Task: estimate the DFT (r2SCAN) result for the (010) facet of CrB-type AlHf (top layer Al, then Hf).
Answer: surface energy 1.88 J/m²

Q: What does r2SCAN with HSE06 band edges give for an Al-site vacancy (V_Al) in tetragonal ordered Ga0.75Al0.25P (I-42m, tetragonal) (remark: further charges may be stable)?
A: The unpaired electrons (charge +3) is 0.00, the unpaired electrons (charge +1) is 0.00, the unpaired electrons (charge -2) is 1 and the unpaired electrons (charge -3) is 0.00.